DFT results

Task: estimate the MACE-MPA-0 (machine-learned potential) result for AlRhTi in P3m1, trigonal.
Answer: modulus of rigidity (Hill average) 30.81 GPa, VRH Young's modulus 83.84 GPa, elastic stiffness coefficient c11 155.8 GPa, elastic stiffness coefficient c12 56.45 GPa, elastic stiffness coefficient c13 66.26 GPa and elastic stiffness coefficient c33 227.8 GPa

Task: estimate the PET-OMat-S (machine-learned potential) result for Co2NbP2Re in Pmn21, orthorhombic.
Answer: modulus of rigidity (Hill average) 110.8 GPa and VRH Young's modulus 288.2 GPa

Q: What does PET-OMat-S (machine-learned potential) give for NiSi2 in Fm-3m?
A: The modulus of rigidity (Hill average) is 39.30 GPa, the VRH Young's modulus is 107.9 GPa, the elastic stiffness coefficient c11 is 178.3 GPa, the elastic stiffness coefficient c12 is 122.8 GPa, the elastic stiffness coefficient c44 is 49.60 GPa and the VRH Poisson's ratio is 0.373.

Q: What does PET-OMat-S (machine-learned potential) give for YbMg2Sb2 in P-3m1 (remark: doubtful: it relaxed to a cell whose proportions differ from the given one's by over 8%)?
A: The modulus of rigidity (Hill average) is 17.86 GPa, the VRH Young's modulus is 47.99 GPa, the elastic stiffness coefficient c11 is 70.70 GPa, the elastic stiffness coefficient c12 is 49.06 GPa, the elastic stiffness coefficient c13 is 35.04 GPa and the elastic stiffness coefficient c33 is 81.67 GPa.

Q: What does MACE-MPA-0 (machine-learned potential) give for CO4Si in C2221, orthorhombic?
A: The modulus of rigidity (Hill average) is 61.81 GPa and the VRH Young's modulus is 134.0 GPa.

Q: What does SevenNet-0 (machine-learned potential) give for Co3Ir2Ni in C2/m, monoclinic?
A: The modulus of rigidity (Hill average) is 69.81 GPa and the VRH Young's modulus is 190.5 GPa.

Task: estimate the PET-OMAD-S (machine-learned potential) result for BrI2K3 in P4/mmm, tetragonal.
Answer: modulus of rigidity (Hill average) 6.44 GPa, VRH Young's modulus 16.92 GPa, elastic stiffness coefficient c11 36.13 GPa, elastic stiffness coefficient c12 4.40 GPa, elastic stiffness coefficient c13 4.56 GPa and elastic stiffness coefficient c33 36.30 GPa

Task: estimate the PET-MAD-S 1.6 (machine-learned potential) result for Cd7S2Se5 in Immm, orthorhombic.
Answer: modulus of rigidity (Hill average) 31.84 GPa and VRH Young's modulus 82.71 GPa